Relaxed structures from a DFT study of these cases:
- Ge on Si's site with added H near the interface of nitrided SiO2 on the polar faces of 4H-SiC
- Ge on Si's site near the interface of nitrided SiO2 on the polar faces of 4H-SiC

They can include metastable forms and reference structures, such as a clean host or a free molecule. Learned potentials proposed many of the starting structures, and made any amorphous part.

A periodic cell (C83GeH3N13O62Si121, charge -2), relaxed in r2SCAN:
283
Lattice="11.0972 0 0 -0.4268 11.089 0 -0.4669 -0.38 26.8402" pbc="T T T"
C 7.984 0.699 0.542
C 2.018 2.061 0.718
C 3.287 7.289 0.7
C 0.206 7.95 0.693
C 10.124 2.946 0.798
C 6.337 6.522 0.763
N 5 1.385 0.918
C 1.212 5.058 0.863
N 8.368 8.793 0.888
N 5.397 9.565 0.856
N 2.444 10.25 0.939
N 10.538 10.972 0.902
N 7.084 3.61 0.964
N 4.187 4.289 0.974
N 9.248 5.826 1.002
Si 9.719 1.148 1.314
Si 5.022 7.86 1.286
Si 1.993 8.549 1.34
Si 10.042 9.289 1.303
Si 7.09 10.017 1.256
Si 1.571 0.324 1.372
Si 6.684 1.898 1.362
Si 3.752 2.589 1.367
Si 0.755 3.336 1.427
Si 8.771 4.129 1.441
Si 5.839 4.781 1.439
Si 2.936 5.52 1.433
Si 8.048 7.082 1.412
Si 4.141 10.762 1.372
Si -0.159 6.248 1.476
C 9.678 1.134 3.217
C 6.706 1.861 3.248
C 4.99 7.776 3.202
C 1.989 8.5 3.235
C 10.124 9.237 3.211
C 7.127 10.034 3.186
C 1.577 0.382 3.252
C 3.709 2.593 3.259
C 0.742 3.334 3.295
C 8.828 4.089 3.304
C 5.854 4.832 3.301
C 2.878 5.567 3.297
C -0.123 6.29 3.323
C 7.974 7.059 3.28
C 4.142 10.735 3.255
Si 8.841 10.485 3.849
Si 6.275 0.144 3.869
Si 3.287 0.869 3.888
Si 0.298 1.598 3.886
Si 8.404 2.356 3.877
Si 5.425 3.092 3.898
Si 2.454 3.83 3.913
Si 10.541 4.566 3.919
Si 7.557 5.331 3.919
Si 4.583 6.062 3.905
Si 1.587 6.789 3.9
Si 9.685 7.539 3.904
Si 6.704 8.299 3.86
Si 3.707 9.011 3.861
Si 0.719 9.744 3.874
C 6.285 0.135 5.78
C 3.296 0.871 5.789
C 0.308 1.607 5.781
C 8.419 2.348 5.781
C 5.439 3.092 5.789
C 2.453 3.833 5.798
C 10.554 4.567 5.802
C 7.563 5.322 5.804
C 4.585 6.062 5.796
C 1.593 6.787 5.797
C 9.694 7.534 5.794
C 6.701 8.281 5.771
C 3.718 9.001 5.774
C 0.733 9.734 5.776
C 8.844 10.479 5.756
Si 1.586 0.369 6.402
Si 9.696 1.109 6.391
Si 6.714 1.858 6.41
Si 3.734 2.6 6.408
Si 0.74 3.334 6.403
Si 8.838 4.082 6.403
Si 5.856 4.823 6.42
Si 2.881 5.561 6.414
Si -0.124 6.302 6.408
Si 7.983 7.049 6.416
Si 5.002 7.782 6.415
Si 2.013 8.51 6.415
Si 10.121 9.257 6.408
Si 7.137 9.995 6.402
Si 4.149 10.728 6.407
C 1.586 0.368 8.294
C 9.688 1.109 8.276
C 6.707 1.865 8.307
C 3.738 2.606 8.29
C 0.737 3.342 8.289
C 8.831 4.09 8.283
C 5.851 4.823 8.314
C 2.88 5.564 8.301
C -0.13 6.309 8.292
C 7.983 7.046 8.315
C 4.996 7.78 8.315
C 2.008 8.51 8.317
C 10.12 9.259 8.306
C 7.131 9.995 8.304
C 4.146 10.727 8.308
Si -0.124 -0.105 8.93
Si 7.984 0.631 8.936
Si 4.999 1.367 8.938
Si 2.037 2.093 8.883
Si 10.098 2.841 8.873
Si 7.133 3.594 8.935
Si 1.165 5.097 8.899
Si 9.27 5.807 8.933
Si 6.275 6.549 8.945
Si 8.414 8.773 8.94
Si 5.425 9.498 8.95
Si 2.439 10.229 8.947
Si 4.148 4.329 8.95
Si 3.291 7.283 8.96
Si 0.295 8.025 8.95
C 2.057 2.136 10.737
C 10.091 2.843 10.728
C -0.166 -0.106 10.832
C 7.978 0.638 10.835
C 4.99 1.37 10.838
C 7.138 3.602 10.834
C 1.162 5.118 10.768
C 9.272 5.806 10.841
C 6.276 6.551 10.847
C 8.41 8.778 10.842
C 4.153 4.337 10.866
C 3.285 7.268 10.868
C 0.281 8.028 10.864
C 5.423 9.487 10.856
C 2.466 10.19 10.85
Si 0.729 3.354 11.177
Si 9.691 1.156 11.444
Si 6.698 1.877 11.445
Si 8.866 4.066 11.446
Si 7.99 7.049 11.444
Ge 1.597 0.405 11.538
Si 3.709 2.61 11.472
Si 5.869 4.828 11.481
Si 2.844 5.546 11.5
Si -0.118 6.287 11.496
Si 4.986 7.758 11.497
Si 1.992 8.485 11.494
Si 10.111 9.276 11.481
Si 7.121 10.004 11.459
Si 4.151 10.725 11.471
C 0.738 3.319 12.908
C 9.726 1.174 13.348
C 6.683 1.887 13.321
C 8 7.061 13.315
C 3.688 2.611 13.388
C 8.902 4.055 13.371
C 5.905 4.833 13.403
C 2.828 5.505 13.441
C 4.971 7.723 13.427
C 1.967 8.491 13.391
C 10.117 9.315 13.403
C 7.116 10.012 13.355
C 4.138 10.713 13.372
C -0.127 6.256 13.454
C 1.589 0.424 13.605
Si 8.407 2.362 13.925
Si 2.22 3.741 13.922
Si -0.375 4.388 13.916
Si 7.661 5.332 13.931
Si 3.686 8.984 13.939
Si 6.257 0.162 13.953
Si 3.342 0.893 14.034
Si 0.349 1.84 13.959
Si 5.421 3.129 13.995
Si 9.68 7.584 13.962
Si 6.701 8.265 13.98
Si 8.812 10.558 13.958
Si 4.554 5.966 14.062
Si 1.567 6.731 14.084
Si 0.717 9.746 14.104
C 0.728 3.316 15.231
H 6.715 8.259 15.463
O 8.392 2.197 15.575
O 7.941 5.454 15.558
O 3.493 8.929 15.571
O 8.561 10.737 15.602
N 6.312 0.41 15.707
O 3.654 0.974 15.666
O 4.562 5.695 15.715
N 9.514 7.77 15.686
N 5.389 3.11 15.766
N 1.628 6.784 15.881
N 0.743 9.417 15.856
Si 7.933 0.759 16.198
Si 5.077 1.472 16.305
H 0.71 3.302 16.321
Si 2.14 8.422 16.306
Si 8.982 6.319 16.44
Si 5.014 4.5 16.735
O 10.344 5.441 16.746
Si -0.617 8.765 16.718
Si 0.607 6.25 17.192
O 6.119 5.169 17.737
O 7.93 0.877 17.782
O 3.915 3.936 17.839
O 8.217 6.782 17.764
O 0.03 7.677 17.755
O 2.605 8.401 17.838
O 9.755 9.678 17.849
O 4.931 1.528 17.93
Si 6.87 6.354 18.53
O 1.16 5.651 18.625
O 5.947 7.679 18.699
O 0.279 0.652 18.827
Si 4.002 2.594 18.755
O 2.521 1.982 18.959
Si 10.007 10.472 19.226
Si 7.623 0.393 19.279
O 6.031 10.345 19.328
Si 2.469 8.849 19.366
O 2.07 10.416 19.368
Si 1.723 0.738 19.563
Si 5.536 8.843 19.749
O 9.003 -0.231 19.803
O 7.428 5.821 19.945
Si 0.677 6.377 20.033
O 3.947 8.788 20.012
O 7.402 1.741 20.141
O 10.134 6.223 20.124
O 1.434 7.836 20.109
O 4.613 2.815 20.227
O -0.378 9.814 20.566
Si 8.797 5.528 20.76
O 8.917 3.897 20.865
O 6.234 8.452 21.146
O 1.419 0.87 21.164
Si 7.908 2.714 21.346
O 1.178 5.652 21.398
Si 5.117 2.621 21.748
Si 0.209 10.683 21.832
O 6.537 3.393 21.904
O 5.438 1.079 22.152
O 8.563 6.141 22.224
O 7.6 10.424 22.161
O 8.642 1.838 22.495
Si 6.606 9.208 22.51
O 10.521 0.061 22.766
O 3.971 3.12 22.754
O 1.264 9.917 22.792
Si 8.965 0.333 23.012
Si 1.277 5.788 23.005
O 5.306 9.815 23.241
O 2.322 6.937 23.44
Si 5.283 0.245 23.537
O 1.826 4.38 23.546
Si 7.722 6.606 23.505
O 7.332 8.161 23.456
O 6.39 5.701 23.663
O -0.119 6.125 23.731
O 3.718 0.237 23.855
Si 3.173 3.662 24.046
Si 2.037 10.37 24.158
O 8.616 0.004 24.569
O 4.578 7.315 24.646
O 6.149 0.871 24.767
O 4.195 4.68 24.773
Si 5.288 5.866 24.831
O 8.629 6.531 24.814
Si 2.985 7.529 24.788
O 2.584 9.07 24.913
O 1.5 0.139 25.112
O 2.633 2.531 25.059
Si 10.12 6.046 25.111
O -0.064 2.15 25.193
O 8.273 2.362 25.335
O 9.977 4.46 25.442
Si 7.605 0.862 25.533
Si 1.409 1.654 25.696
Si 9.733 2.905 25.833
O 2.529 6.709 26.111
O -0.29 7.147 26.113
O 6.117 5.888 26.201
H 0.793 4.685 26.613

A periodic cell (C83GeH3N13O62Si121, charge -1, net moment 1 μB), relaxed in r2SCAN:
283
Lattice="11.0972 0 0 -0.4268 11.089 0 -0.4669 -0.38 26.8402" pbc="T T T"
C 7.984 0.7 0.544
C 2.02 2.06 0.718
C 3.285 7.289 0.7
C 0.206 7.949 0.692
C 10.125 2.944 0.799
C 6.338 6.519 0.761
N 5.001 1.383 0.921
C 1.213 5.057 0.865
N 8.37 8.79 0.89
N 5.399 9.566 0.862
N 2.446 10.25 0.942
N 10.539 10.971 0.901
N 7.087 3.609 0.969
N 4.188 4.287 0.975
N 9.248 5.825 1.005
Si 9.722 1.143 1.312
Si 5.023 7.857 1.284
Si 1.992 8.55 1.337
Si 10.043 9.289 1.3
Si 7.095 10.014 1.256
Si 1.572 0.324 1.368
Si 6.682 1.899 1.358
Si 3.753 2.588 1.365
Si 0.757 3.334 1.427
Si 8.772 4.132 1.437
Si 5.839 4.78 1.438
Si 2.939 5.518 1.431
Si 8.048 7.08 1.409
Si 4.14 10.761 1.368
Si -0.16 6.248 1.472
C 9.68 1.134 3.217
C 6.706 1.86 3.247
C 4.991 7.775 3.202
C 1.99 8.499 3.234
C 10.124 9.238 3.212
C 7.127 10.032 3.187
C 1.576 0.38 3.253
C 3.709 2.592 3.26
C 0.742 3.334 3.296
C 8.828 4.089 3.303
C 5.854 4.831 3.303
C 2.879 5.566 3.297
C -0.123 6.289 3.321
C 7.975 7.058 3.28
C 4.141 10.735 3.254
Si 8.839 10.486 3.847
Si 6.275 0.143 3.871
Si 3.286 0.869 3.889
Si 0.298 1.6 3.885
Si 8.404 2.355 3.881
Si 5.425 3.092 3.897
Si 2.453 3.83 3.912
Si 10.542 4.564 3.919
Si 7.556 5.33 3.919
Si 4.582 6.063 3.905
Si 1.588 6.788 3.902
Si 9.686 7.539 3.903
Si 6.701 8.299 3.86
Si 3.707 9.009 3.862
Si 0.72 9.742 3.874
C 6.281 0.137 5.78
C 3.293 0.873 5.79
C 0.304 1.607 5.781
C 8.416 2.351 5.782
C 5.436 3.094 5.789
C 2.451 3.834 5.798
C 10.551 4.569 5.802
C 7.56 5.324 5.804
C 4.583 6.063 5.796
C 1.59 6.789 5.798
C 9.691 7.535 5.793
C 6.698 8.282 5.772
C 3.715 9.003 5.774
C 0.73 9.736 5.776
C 8.84 10.48 5.756
Si 1.584 0.37 6.4
Si 9.692 1.111 6.39
Si 6.71 1.859 6.411
Si 3.732 2.601 6.407
Si 0.738 3.336 6.404
Si 8.835 4.083 6.403
Si 5.854 4.824 6.418
Si 2.878 5.562 6.413
Si -0.126 6.303 6.407
Si 7.981 7.05 6.415
Si 4.998 7.784 6.415
Si 2.01 8.511 6.416
Si 10.119 9.257 6.407
Si 7.133 9.998 6.402
Si 4.146 10.729 6.407
C 1.585 0.367 8.292
C 9.687 1.108 8.274
C 6.706 1.864 8.307
C 3.737 2.606 8.288
C 0.735 3.342 8.289
C 8.829 4.09 8.282
C 5.85 4.823 8.313
C 2.879 5.563 8.299
C -0.132 6.31 8.29
C 7.982 7.046 8.314
C 4.994 7.779 8.314
C 2.007 8.509 8.318
C 10.119 9.259 8.304
C 7.129 9.996 8.304
C 4.145 10.728 8.308
Si -0.125 -0.106 8.927
Si 7.984 0.631 8.934
Si 4.997 1.367 8.938
Si 2.037 2.091 8.88
Si 10.095 2.84 8.869
Si 7.132 3.594 8.935
Si 4.147 4.329 8.948
Si 1.164 5.098 8.894
Si 9.268 5.807 8.932
Si 6.274 6.548 8.944
Si 0.293 8.025 8.949
Si 8.413 8.773 8.939
Si 5.423 9.497 8.948
Si 2.438 10.23 8.947
Si 3.29 7.28 8.957
C 2.059 2.131 10.735
C 10.088 2.841 10.724
C -0.167 -0.109 10.828
C 7.978 0.638 10.836
C 4.989 1.369 10.839
C 7.137 3.6 10.835
C 1.163 5.117 10.762
C 9.271 5.805 10.839
C 6.276 6.548 10.845
C 8.41 8.776 10.84
C 4.153 4.335 10.864
C 3.284 7.266 10.869
C 0.28 8.026 10.864
C 5.422 9.485 10.854
C 2.465 10.191 10.853
Si 0.729 3.352 11.167
Si 9.693 1.151 11.441
Si 6.696 1.877 11.446
Si 8.865 4.067 11.443
Si 7.989 7.048 11.443
Ge 1.59 0.402 11.536
Si 3.711 2.612 11.47
Si 5.868 4.827 11.482
Si 2.846 5.543 11.496
Si -0.121 6.285 11.493
Si 4.987 7.755 11.497
Si 1.99 8.486 11.494
Si 10.11 9.275 11.481
Si 7.122 10.002 11.46
Si 4.152 10.725 11.47
C 0.736 3.324 12.896
C 9.726 1.175 13.345
C 6.683 1.888 13.32
C 7.999 7.061 13.313
C 3.687 2.613 13.388
C 8.901 4.055 13.367
C 5.904 4.835 13.402
C 2.826 5.507 13.439
C 4.97 7.726 13.426
C 1.967 8.491 13.387
C 10.115 9.316 13.4
C 7.113 10.012 13.353
C 4.136 10.716 13.37
C -0.128 6.257 13.453
C 1.588 0.425 13.605
Si 0.35 1.848 13.943
Si 8.407 2.363 13.932
Si 2.214 3.742 13.909
Si -0.375 4.389 13.912
Si 7.661 5.334 13.933
Si 3.684 8.985 13.942
Si 6.258 0.163 13.957
Si 3.341 0.894 14.042
Si 5.423 3.132 13.998
Si 9.677 7.586 13.967
Si 6.7 8.267 13.981
Si 8.809 10.558 13.956
Si 4.553 5.967 14.063
Si 1.567 6.734 14.09
Si 0.716 9.743 14.104
C 0.728 3.321 15.219
H 6.713 8.26 15.463
O 8.395 2.196 15.576
O 7.946 5.455 15.554
O 3.489 8.937 15.57
O 8.565 10.74 15.597
N 6.313 0.413 15.706
O 3.658 0.977 15.667
O 4.556 5.689 15.71
N 9.508 7.774 15.684
N 5.39 3.112 15.765
N 1.63 6.789 15.879
N 0.739 9.418 15.852
Si 7.935 0.758 16.203
Si 5.08 1.474 16.312
H 0.71 3.305 16.309
Si 2.138 8.427 16.311
Si 8.983 6.321 16.443
Si 5.014 4.502 16.739
O 10.35 5.443 16.728
Si -0.622 8.769 16.721
Si 0.609 6.252 17.193
O 6.122 5.176 17.73
O 0.028 7.679 17.75
O 7.929 0.874 17.785
O 3.916 3.936 17.839
O 8.221 6.779 17.766
O 2.602 8.404 17.839
O 9.753 9.683 17.848
O 4.934 1.531 17.932
Si 6.873 6.355 18.534
O 1.16 5.652 18.622
O 5.953 7.682 18.698
O 0.283 0.65 18.827
Si 4.003 2.596 18.761
O 2.524 1.982 18.962
Si 10.009 10.473 19.229
Si 7.624 0.393 19.287
O 6.031 10.346 19.332
Si 2.471 8.85 19.371
O 2.074 10.417 19.372
Si 1.726 0.738 19.568
O 9.006 -0.231 19.806
Si 5.538 8.843 19.752
O 7.431 5.817 19.945
Si 0.68 6.375 20.035
O 3.949 8.783 20.012
O 7.406 1.743 20.144
O 10.137 6.221 20.123
O 1.434 7.835 20.108
O 4.618 2.82 20.23
O -0.376 9.811 20.566
Si 8.8 5.527 20.762
O 8.921 3.898 20.871
O 6.235 8.449 21.148
O 1.419 0.867 21.168
Si 7.913 2.714 21.351
O 1.184 5.649 21.397
Si 5.121 2.621 21.751
Si 0.21 10.679 21.834
O 6.542 3.391 21.911
O 5.437 1.077 22.153
O 8.567 6.146 22.224
O 7.596 10.426 22.163
O 8.646 1.838 22.5
Si 6.606 9.208 22.512
O 10.523 0.053 22.771
O 3.976 3.12 22.758
O 1.264 9.911 22.795
Si 8.967 0.331 23.01
Si 1.283 5.784 23.004
O 5.304 9.813 23.244
O 2.331 6.93 23.442
Si 5.28 0.243 23.536
Si 7.724 6.61 23.503
O 7.333 8.165 23.461
O 1.827 4.376 23.55
O 6.391 5.704 23.664
O -0.112 6.126 23.732
O 3.717 0.234 23.861
Si 3.177 3.662 24.047
Si 2.036 10.365 24.158
O 8.618 0.007 24.571
O 4.582 7.317 24.667
O 6.144 0.869 24.771
O 4.196 4.681 24.779
Si 5.291 5.865 24.831
O 8.63 6.531 24.815
Si 2.987 7.527 24.789
O 2.579 9.066 24.922
O 1.501 0.135 25.117
O 2.638 2.532 25.066
Si 10.121 6.048 25.105
O -0.061 2.153 25.2
O 8.27 2.364 25.341
Si 7.602 0.863 25.525
O 9.979 4.463 25.45
Si 1.413 1.653 25.69
Si 9.732 2.907 25.828
O 2.526 6.707 26.116
O -0.289 7.146 26.116
O 6.123 5.878 26.204
H 0.792 4.684 26.615

A periodic cell (C83GeH3N13O62Si121), relaxed in r2SCAN:
283
Lattice="11.0972 0 0 -0.4268 11.089 0 -0.4669 -0.38 26.8402" pbc="T T T"
C 7.984 0.703 0.545
C 2.025 2.06 0.716
C 3.285 7.29 0.696
C 0.207 7.95 0.688
C 10.128 2.941 0.798
C 6.339 6.517 0.757
N 5.003 1.379 0.925
C 1.214 5.059 0.865
N 8.373 8.787 0.888
N 5.404 9.567 0.868
N 2.448 10.251 0.943
N 10.542 10.972 0.899
N 7.093 3.609 0.972
N 4.191 4.285 0.974
N 9.248 5.826 1.007
Si 9.727 1.137 1.31
Si 5.026 7.854 1.282
Si 1.992 8.552 1.334
Si 10.045 9.29 1.297
Si 7.102 10.009 1.255
Si 1.575 0.325 1.362
Si 6.679 1.904 1.351
Si 3.756 2.589 1.364
Si 0.762 3.333 1.427
Si 8.775 4.137 1.431
Si 5.84 4.778 1.437
Si 2.943 5.516 1.427
Si 8.047 7.077 1.405
Si 4.137 10.759 1.363
Si -0.16 6.251 1.467
C 9.682 1.135 3.214
C 6.708 1.858 3.242
C 4.992 7.774 3.199
C 1.991 8.498 3.231
C 10.124 9.24 3.211
C 7.127 10.03 3.186
C 1.576 0.379 3.252
C 3.711 2.592 3.26
C 0.744 3.335 3.294
C 8.829 4.089 3.299
C 5.854 4.83 3.302
C 2.881 5.565 3.295
C -0.121 6.288 3.317
C 7.979 7.058 3.28
C 4.141 10.734 3.251
Si 8.836 10.488 3.846
Si 6.275 0.141 3.878
Si 3.285 0.87 3.893
Si 0.299 1.605 3.886
Si 8.405 2.354 3.889
Si 5.425 3.091 3.899
Si 2.452 3.83 3.913
Si 10.545 4.562 3.922
Si 7.555 5.33 3.922
Si 4.582 6.064 3.906
Si 1.59 6.787 3.908
Si 9.688 7.539 3.905
Si 6.698 8.299 3.861
Si 3.709 9.007 3.864
Si 0.721 9.74 3.875
C 6.276 0.139 5.78
C 3.289 0.874 5.788
C 0.299 1.608 5.779
C 8.41 2.353 5.782
C 5.432 3.095 5.787
C 2.446 3.835 5.797
C 10.546 4.571 5.801
C 7.556 5.326 5.803
C 4.579 6.064 5.794
C 1.586 6.79 5.798
C 9.687 7.537 5.792
C 6.694 8.284 5.771
C 3.71 9.005 5.773
C 0.726 9.737 5.774
C 8.835 10.481 5.753
Si 1.58 0.371 6.402
Si 9.687 1.112 6.392
Si 6.705 1.861 6.415
Si 3.728 2.602 6.408
Si 0.733 3.338 6.406
Si 8.832 4.085 6.406
Si 5.851 4.825 6.421
Si 2.874 5.564 6.415
Si -0.13 6.305 6.41
Si 7.977 7.051 6.417
Si 4.993 7.785 6.418
Si 2.007 8.512 6.42
Si 10.115 9.258 6.408
Si 7.128 10 6.405
Si 4.142 10.73 6.41
C 1.583 0.367 8.29
C 9.685 1.109 8.271
C 6.704 1.865 8.306
C 3.735 2.607 8.286
C 0.733 3.342 8.286
C 8.826 4.091 8.28
C 5.848 4.824 8.311
C 2.877 5.563 8.296
C -0.134 6.311 8.289
C 7.98 7.047 8.311
C 4.992 7.78 8.312
C 2.005 8.51 8.317
C 10.116 9.26 8.301
C 7.127 9.997 8.302
C 4.142 10.729 8.307
Si -0.127 -0.105 8.928
Si 7.983 0.632 8.935
Si 4.995 1.368 8.94
Si 2.035 2.091 8.881
Si 10.093 2.841 8.868
Si 7.13 3.595 8.937
Si 4.145 4.329 8.949
Si 1.162 5.099 8.893
Si 9.266 5.807 8.934
Si 6.271 6.549 8.946
Si 8.411 8.773 8.941
Si 5.421 9.497 8.948
Si 2.436 10.231 8.949
Si 3.287 7.28 8.958
Si 0.291 8.025 8.951
C 2.058 2.13 10.733
C 10.086 2.84 10.72
C -0.168 -0.109 10.825
C 7.977 0.639 10.835
C 4.987 1.369 10.839
C 7.137 3.6 10.834
C 1.161 5.118 10.758
C 9.27 5.805 10.838
C 6.275 6.548 10.843
C 8.41 8.776 10.838
C 4.152 4.335 10.861
C 3.282 7.266 10.868
C 0.279 8.025 10.863
C 5.421 9.485 10.852
C 2.464 10.192 10.852
Si 0.728 3.352 11.164
Si 9.693 1.15 11.442
Si 6.694 1.877 11.448
Si 8.864 4.068 11.443
Si 7.987 7.049 11.444
Ge 1.587 0.401 11.537
Si 3.71 2.613 11.47
Si 5.866 4.828 11.484
Si 2.846 5.542 11.496
Si -0.123 6.285 11.494
Si 4.987 7.754 11.499
Si 1.989 8.488 11.495
Si 10.108 9.276 11.482
Si 7.121 10.001 11.461
Si 4.151 10.725 11.471
C 0.733 3.326 12.891
C 9.724 1.176 13.343
C 6.682 1.889 13.319
C 7.997 7.062 13.311
C 3.686 2.614 13.386
C 8.899 4.055 13.365
C 5.903 4.836 13.4
C 2.824 5.508 13.436
C 4.967 7.728 13.423
C 1.965 8.492 13.384
C 10.114 9.316 13.397
C 7.111 10.013 13.351
C 4.134 10.718 13.368
C -0.13 6.258 13.45
C 1.586 0.425 13.603
Si 0.349 1.851 13.937
Si 8.405 2.364 13.935
Si 2.21 3.742 13.904
Si -0.376 4.391 13.911
Si 7.66 5.335 13.934
Si 3.682 8.987 13.943
Si 6.257 0.165 13.959
Si 3.34 0.895 14.045
Si 5.423 3.133 14.001
Si 9.675 7.587 13.969
Si 6.698 8.268 13.981
Si 8.806 10.558 13.955
Si 4.551 5.968 14.064
Si 1.565 6.736 14.094
Si 0.714 9.742 14.105
C 0.726 3.321 15.215
H 6.71 8.261 15.463
O 8.396 2.196 15.576
O 7.947 5.455 15.551
O 3.485 8.942 15.568
O 8.565 10.742 15.594
N 6.313 0.414 15.705
O 3.659 0.979 15.666
O 4.552 5.687 15.706
N 9.504 7.776 15.683
N 5.389 3.113 15.764
N 0.736 9.419 15.848
N 1.632 6.791 15.876
Si 7.936 0.758 16.206
Si 5.08 1.476 16.316
H 0.71 3.305 16.304
Si 2.136 8.431 16.313
Si 8.985 6.321 16.444
Si 5.014 4.503 16.742
O 10.354 5.443 16.715
Si -0.625 8.771 16.722
Si 0.61 6.252 17.192
O 6.124 5.177 17.727
O 0.027 7.678 17.745
O 7.929 0.872 17.786
O 3.916 3.935 17.838
O 8.227 6.774 17.768
O 2.6 8.409 17.839
O 9.751 9.685 17.847
O 4.934 1.533 17.934
Si 6.876 6.353 18.537
O 1.161 5.65 18.618
O 5.959 7.681 18.697
O 0.288 0.646 18.829
Si 4.004 2.598 18.765
O 2.527 1.983 18.97
Si 10.011 10.473 19.23
Si 7.626 0.391 19.29
O 6.034 10.344 19.336
Si 2.474 8.849 19.374
O 2.079 10.416 19.38
Si 1.729 0.736 19.573
O 9.009 -0.228 19.809
Si 5.541 8.84 19.752
O 7.434 5.814 19.947
Si 0.684 6.373 20.033
O 3.953 8.777 20.012
O 7.407 1.741 20.148
O 10.142 6.218 20.124
O 1.436 7.832 20.107
O 4.624 2.826 20.231
O -0.375 9.806 20.566
Si 8.805 5.524 20.76
O 8.927 3.896 20.874
O 6.237 8.445 21.149
O 1.42 0.863 21.174
Si 7.918 2.713 21.352
O 1.191 5.645 21.395
Si 5.127 2.622 21.75
Si 0.211 10.673 21.832
O 6.548 3.387 21.919
O 5.434 1.075 22.152
O 8.573 6.145 22.225
O 7.593 10.427 22.166
O 8.653 1.837 22.504
Si 6.605 9.206 22.51
O 10.526 0.044 22.777
O 3.984 3.121 22.761
O 1.264 9.904 22.798
Si 8.971 0.328 23.006
Si 1.291 5.78 22.999
O 5.304 9.809 23.248
O 2.345 6.922 23.443
Si 5.277 0.239 23.53
Si 7.727 6.612 23.498
O 7.334 8.166 23.465
O 1.829 4.373 23.557
O 6.394 5.707 23.666
O -0.101 6.128 23.732
O 3.716 0.229 23.869
Si 3.183 3.663 24.045
Si 2.035 10.358 24.157
O 8.623 0.011 24.573
O 4.587 7.319 24.694
O 6.139 0.867 24.773
O 4.198 4.682 24.787
Si 5.295 5.864 24.83
O 8.633 6.532 24.814
Si 2.99 7.524 24.789
O 2.573 9.06 24.931
O 1.503 0.131 25.124
O 2.648 2.533 25.073
Si 10.124 6.051 25.095
O -0.056 2.158 25.207
O 8.266 2.368 25.347
Si 7.599 0.865 25.512
O 9.981 4.468 25.46
Si 1.421 1.652 25.681
Si 9.732 2.91 25.819
O 2.525 6.703 26.119
O -0.288 7.146 26.117
O 6.132 5.867 26.207
H 0.791 4.685 26.615
